Simulation summary

3C-SiC (F-43m), V on C's site, charge +1, 2 unpaired electrons, V relaxed off the site, like an interstitial beside a vacancy, no free-carrier scattering, 1e20 defects/cm³
functional: r²SCAN + T-matrix and Boltzmann transport
remark: this method missed its lab check on dopants that give free carriers; leaves out scattering by the defect's spin or reorientation; may not be converged in the phonon mesh
lattice thermal conductivity at 300 K with defect scattering from the mass difference only: 292 W/(m K)

wurtzite AlN (P63mc), Ru on the Al site (Ru_Al), charge state -2, 3 unpaired electrons, free-carrier scattering neglected, defect concentration 1 × 10²⁰ cm⁻³, directionally averaged
functional: r²SCAN + T-matrix and Boltzmann transport
remark: this method missed its lab check on dopants that give free carriers; the defect's scattering is probably a little low; leaves out scattering by the defect's spin or reorientation
LTC at 300 K with the defect modelled solely by changes in interatomic force constants: 147 W/(m K)

Ga1 In1 O4 Zn1 (R3m), vacancy on the O sublattice, 1 × 10²⁰ cm⁻³ defects of charge +2 on oxygen sites surrounded by 1 Ga and 3 In, ordered structural model, phonon scattering by carriers ignored
functional: HSE06 (partly with r²SCAN force constants) + T-matrix and Boltzmann transport
remark: the same calculation in r2SCAN missed its lab check on dopants that give free carriers; the defect's scattering is probably a little low; the real, disordered material conducts heat much less well; a lower structure may have been missed; this charge state may not be the stable one
c-axis lattice thermal conductivity κL at 300 K: 15.5 W/(m K)

beta-Ga2O3 (C2/m), C on O's site, threefold (two tetrahedral Ga neighbors) O site, charge -1, 1 unpaired electron, no free-carrier scattering, 1e20 defects/cm³, averaged over directions
functional: PBEsol (partly with r²SCAN force constants) + T-matrix and Boltzmann transport
remark: the same calculation in r2SCAN missed its lab check on dopants that give free carriers; the defect's scattering is probably a little low; leaves out scattering by the defect's spin or reorientation
κph at 300 K for a 20 nm phonon-boundary scattering length: 5.49 W/(m K)
κph at 300 K for a 100 nm phonon-boundary scattering length: 8.87 W/(m K)
κph at 300 K for a 1000 nm phonon-boundary scattering length: 13.3 W/(m K)